DFT results

DFT-HSE06 run on CuAu-I Ga0.5Al0.5As, W(Al), an ordered alloy finished: nearest-neighbour distance d_NN of W (neighbour: As), charge -1 = 2.42 Å, off-center displacement of W (charge state -1) = 0.04 Å